Simulation summary

Task: estimate the DFT (r2SCAN) result for a sheet of P2S3 (space group Pmn21) (3 layers).
Answer: calculated lowest direct band-gap energy E_dir 2.734 eV

Task: estimate the DFT (LDA) result for Mn substituting for W in 2H-WTe2 (space group P63/mmc) (1 in 8).
Answer: net spin magnetization integrated over the cell 1 μB and largest local spin magnetic moment μ_spin 2.033 μB